We ran PET-OMat-S (machine-learned potential) on Co3Fe2(10-11) surface (space group R-3m) (film thickness 8.5 Å) (remark: not the ground state) and found that its specific surface energy is 2.49 J m⁻².
When Al6RuSi2(10-10) surface (space group P-62m) (film thickness 17.5 Å) is calculated with HSE06 (remark: doubtful: it includes the strain energy of another functional's geometry), the specific surface energy is 0.84 J m⁻².
We ran PBEsol on CoCuLaP2(100) surface (space group I-4m2) (film thickness 7.9 Å) and found that its specific surface energy is 1.28 J m⁻².
We ran BEEF-vdW on ZnPd6La2(10-10) surface (space group P-3m1) (film thickness 9.9 Å) (remark: doubtful: it includes the strain energy of another functional's geometry) and found that its specific surface energy is 1.27 J m⁻².
When calcium metagermanate(001) surface (space group C2/c) (film thickness 8.0 Å) is calculated with rigid-ion Morse (force field), the specific surface energy is 1.39 J m⁻².
When Mo6Ta5Hf(001) surface (space group Immm) (film thickness 6.8 Å) is calculated with PET-MAD-S 1.6 (machine-learned potential), the specific surface energy is 2.96 J m⁻².
When Zn2Ni5As(100) surface (space group I4/mmm) (film thickness 9.0 Å) is calculated with r2SCAN, the specific surface energy is 1.79 J m⁻².
When Al2InPd8(100) surface (space group C2/m) (film thickness 12.9 Å) is calculated with r2SCAN, the specific surface energy is 1.71 J m⁻².